DFT results

Within PET-OMAD-S (machine-learned potential), RuRh₃ (Pm3̄m) is found to have a formation enthalpy of 0.0 eV atom⁻¹. Within vdW-DF-cx, Ga₂AlAsSb₂ (P3m1) (remark: doubtful: it includes the strain energy of another functional's geometry) is found to have a formation enthalpy of -0.1 eV atom⁻¹. Within GGA-PBE, HfSi₂N₄ (R3m) (remark: doubtful: it includes the strain energy of another functional's geometry) is found to have a formation enthalpy of -1.1 eV atom⁻¹. Within MACE-MPA-0+D3(BJ) (machine-learned potential), ordered Sc₀.₆In₀.₄N (C2/m) is found to have a formation enthalpy of -1.2 eV atom⁻¹. Within LDA, ZrSnSe4 (P2/m) (remark: doubtful: it includes the strain energy of another functional's geometry) is found to have a formation enthalpy of -0.8 eV atom⁻¹. Within r²SCAN, Sn₃S₂Se₄ (R3) (remark: doubtful: it includes the strain energy of another functional's geometry) is found to have a formation enthalpy of -0.4 eV atom⁻¹. Within PET-OMat-S (machine-learned potential), L21 NbRu₂Al is found to have a formation enthalpy of -0.6 eV atom⁻¹. Within SevenNet-l3i5 (machine-learned potential), TiSi (titanium monosilicide) (Cmmm) is found to have a formation enthalpy of -0.6 eV atom⁻¹. Measurements on TiSi (orthorhombic, Pnma) find a formation enthalpy of -39.2 kcal/mol. ordered NbWS₁.₅Se₂Te₀.₅ (Cm) was studied in r²SCAN+D3(BJ), where its formation enthalpy equals -0.8 eV atom⁻¹. Within PET-OMat-S (machine-learned potential), CoAuIn₂Al₂ (R3̄m) is found to have a formation enthalpy of -0.2 eV atom⁻¹. Within LDA, L10 NiZn (remark: doubtful: it includes the strain energy of another functional's geometry) is found to have a formation enthalpy of -0.3 eV atom⁻¹. Within MACE-MPA-0 (machine-learned potential), ZrTi₅N₆ (C2/m) is found to have a formation enthalpy of -1.7 eV atom⁻¹. Within GGA-PBEsol, ordered LiAl₀.₂₅Ga₀.₇₅O₂ (P1) is found to have a formation enthalpy of -2.3 eV atom⁻¹. TiTaSi₄ (P2₁/m) was studied in GGA-PBE, where its formation enthalpy equals -0.4 eV atom⁻¹. cassiterite (tin dioxide) was studied in PW91 (remark: doubtful: it includes the strain energy of another functional's geometry), where its formation enthalpy equals -1.7 eV atom⁻¹. In experiments on SnO2 (P42/mnm), the formation enthalpy is -138.8 kcal/mol, or -2.006 eV/atom (rutile). A two-dimensional (2D) nanosheet of CdI₂ (cadmium iodide) (R3m) (1L nanosheet) was studied in r²SCAN+rVV10 (remark: doubtful: it includes the strain energy of another functional's geometry), where its formation enthalpy equals -0.9 eV atom⁻¹. PtSTe (P3m1) was studied in GGA-PBEsol, where its formation enthalpy equals -0.3 eV atom⁻¹. Within r²SCAN, Ge7Si (C2/m) (remark: doubtful: it includes the strain energy of another functional's geometry) is found to have a formation enthalpy of 0.0 eV atom⁻¹. Within r²SCAN+D4, a sheet of Bi2Te3 (R-3m) (1 layer) (remark: doubtful: it includes the strain energy of another functional's geometry) is found to have a formation enthalpy of -0.2 eV atom⁻¹. AgPb (Pm3̄m) was studied in PET-OMat-S (machine-learned potential), where its formation enthalpy equals 0.1 eV atom⁻¹. Within GGA-PBEsol, In₂GaAs₃ (I4̄m2) is found to have a formation enthalpy of -0.2 eV atom⁻¹. Within GGA-PBEsol, ordered In₀.₅Ga₀.₅As₀.₅Sb₀.₅ (Pm) is found to have a formation enthalpy of -0.1 eV atom⁻¹. ordered Ba₀.₅Sr₀.₅Zr₀.₅Ti₀.₅O₃ (F4̄3m) was studied in GGA-PBE, where its formation enthalpy equals -3.2 eV atom⁻¹. Cu₄AgAl (Pm) was studied in GGA-PBE, where its formation enthalpy equals 0.0 eV atom⁻¹.